DFT results

LDA+U gives CrPb2O4 (No. 139) a magnetization M of 0.29 Bohr magnetons per atom.

DFT-PBEsol predicts that AuFeF6 (No. 148) has a magnetization M of 0.38 Bohr magnetons per atom.

r²SCAN+SOC gives GaInFeMn (No. 47) ((010)-plane biaxial strain: -3%) a magnetization M of 1.48 Bohr magnetons per atom.

B3PW91 predicts that MnSe (No. 26) (cell parameters taken from MnS) has a magnetization M of 0.00 Bohr magnetons per atom.

r²SCAN+rVV10 gives RbFeSe2 (C2/c) (-0.8% biaxial strain in the (010) plane) a magnetization M of 0.00 Bohr magnetons per atom.

r²SCAN+rVV10 gives Ga2CrS4 (No. 164) ((0001)-plane biaxial strain: -1.5%) a magnetization M of 0.55 Bohr magnetons per atom.

PBEsol+SOC gives Sc2NbVO7 (Cm) a magnetization M of 0.18 Bohr magnetons per atom.

DFT (r2SCAN) predicts that Co2AlRu3Cu2 (I4mm) has a magnetization M of 0.54 Bohr magnetons per atom.

DFT-PBEsol gives VRhSb (F-43m) (at 5 GPa) a magnetization M of 0.33 Bohr magnetons per atom.

DFT (r2SCAN) predicts that NiCu2Sr2O2Se2 (No. 139) has a magnetization M of 0.11 Bohr magnetons per atom.

DFT (LDA) predicts that PbMn4Ca2Ge3 (No. 38) (cell parameters taken from Ba2Mn4PbGe3) has a magnetization M of 0.86 Bohr magnetons per atom.

DFT (r2SCAN) predicts that MoNa2Br6 (No. 148) (-1.5% [11-20] uniaxial strain) has a magnetization M of 0.22 Bohr magnetons per atom.